Simulation summary

1. CHf2Sn MAX phase, Sb_Sn defect, substitution level 1/8: PET-MAD-S 1.6 (machine-learned potential) substitution energy E_sub -0.15 eV
2. AlAsGaN in P3m1: PBE DOS within ~0.4 eV of EF 0.111 states/eV per atom
3. Al3Cu in R-3m, (11-20) face, film thickness 5.7 Å: PBE DOS within ~0.2 eV of EF 0.415 states/eV per atom
4. wurtzite indium(III) antimonide, (11-20) face, film thickness 9.4 Å: PBEsol IP 4.81 eV [measured: InSb (F-43m): ionisation energy = 4.77 eV]
5. AlSe (aluminum monoselenide) in C2/m: SevenNet-l3i5+D3(BJ) (machine-learned potential) heat of formation -0.59 eV atom⁻¹
6. L10 PdPt: PBEsol (remark: doubtful) DOS within ~0.4 eV of EF 1.519 states/eV per atom
7. GeSb2SeTe3, sheet, under +1% of biaxial strain in its plane: PBE (remark: doubtful) IP 4.55 eV
8. S4SnV in C2/m: PBE+D3(BJ) mean interlayer distance 5.419 Å
9. V (vanadium) in Im-3m, (110) face, film thickness 8.5 Å: PBEsol vacuum work function 4.86 eV [measured: V (Im-3m): work function = 4.1 eV (W0 in W = W0 + alpha T, extrapolated to 0 K, thermionic emission)]
10. hexagonal lithium phosphide in P63/mmc, (10-10) face, film thickness 14.6 Å: HSE06 EA 3.32 eV
11. GeSi5 in C2/m: PET-OMat-S (machine-learned potential) cell volume per atom 20.9 A^3/atom
12. ZnAl2S4 (zinc thioaluminate) in Fd-3m, Vac_Zn× defect, 28-atom host supercell, chemical potentials taken from the elemental phases: SevenNet-0+D3(BJ) (machine-learned potential) formation energy 2.76 eV